HfZrTi2Si2Ge2 (Pm) (-3% biaxial strain in the (100) plane) was studied in MACE-MPA-0 (machine-learned potential), where its strain energy equals 25.28 meV per atom and its avg. in-plane stress (+ = tension) equals -8.269 GPa.

LuTaO4 (C2, #5) was studied in PBE, where its conduction-band effective mass equals 2.09 m_0.